Computed values

compound & space group & theory & result & measured \\
\hline
RbPdAuCl4 & P21/m & r²SCAN+rVV10 & crystal density 4.40 g cm⁻³; energy above the convex hull of competing phases 88 meV atom⁻¹; cohesion energy 3.08 eV/atom & - \\
perovskite potassium trifluorocuprate(II) & I4/mcm, No. 140 & r2SCAN & crystal density 4.00 g cm⁻³; cohesion energy 3.87 eV/atom & - \\
molysite (FeCl3) & R-3 & r2SCAN & crystal density 2.76 g cm⁻³; energy above the convex hull of competing phases -70 meV atom⁻¹; cohesion energy 3.23 eV/atom & density = 2.9 g/cm³ (given as specific gravity), cohesive energy = 1180.8 kJ/mol (298.15 K, atomisation enthalpy at 298 K) \\
cubic AlLiNa$_2$H$_6$ & Fm$\bar{3}$m, No. 225 & r2SCAN & crystal density 1.47 g cm⁻³; energy above the convex hull of competing phases -10 meV atom⁻¹; cohesion energy 2.44 eV/atom & density = 1.405 g/cm³ \\
tetragonal Ta$_2$O$_3$Cl$_3$ & P4/mmm, No. 123 & r2SCAN & crystal density 3.56 g cm⁻³; energy above the convex hull of competing phases 14 meV atom⁻¹; cohesion energy 5.91 eV/atom & - \\
orthorhombic Mn$_2$VB$_3$ & Cmcm, No. 63 & r2SCAN & crystal density 6.16 g cm⁻³; energy above the convex hull of competing phases 57 meV atom⁻¹; cohesion energy 5.51 eV/atom; total DOS at the Fermi energy 0.42 per eV per atom & - \\
rhombohedral Au$_7$K$_4$Ge$_2$ & R$\bar{3}$m, No. 166 & PBE & crystal density 7.81 g cm⁻³; energy above the convex hull of competing phases -49 meV atom⁻¹; cohesion energy 2.84 eV/atom; total DOS at the Fermi energy 0.275 per eV per atom & - \\
Bi & Im-3m & r²SCAN+rVV10 & crystal density 11.36 g cm⁻³; energy above the convex hull of competing phases 187 meV atom⁻¹; cohesion energy 2.36 eV/atom; total DOS at the Fermi energy 0.62 per eV per atom & Bi (A7, R-3m): density = 9.8 g/cm³ (293 K); Bi (R-3m): cohesive energy = 209.6 kJ/mol (enthalpy of atomisation) \\
monoclinic PbBa$_2$TeO$_6$ & C2/m, No. 12 & r2SCAN & crystal density 7.21 g cm⁻³; energy above the convex hull of competing phases -17 meV atom⁻¹; cohesion energy 4.73 eV/atom & - \\
Pt4CuAl3 & Im-3m & r2SCAN & crystal density 13.61 g cm⁻³; energy above the convex hull of competing phases 94 meV atom⁻¹; cohesion energy 5.51 eV/atom; total DOS at the Fermi energy 0.44 per eV per atom & - \\
orthorhombic Cu$_3$Gd & Cmcm, No. 63 & PBE & crystal density 8.64 g cm⁻³; energy above the convex hull of competing phases 15 meV atom⁻¹; cohesion energy 3.77 eV/atom; total DOS at the Fermi energy 0.53 per eV per atom & - \\
cubic Ga$_3$Rh$_4$Mn & Im$\bar{3}$m, No. 229 & PBE & crystal density 10.06 g cm⁻³; cohesion energy 4.94 eV/atom; total DOS at the Fermi energy 0.20 per eV per atom & - \\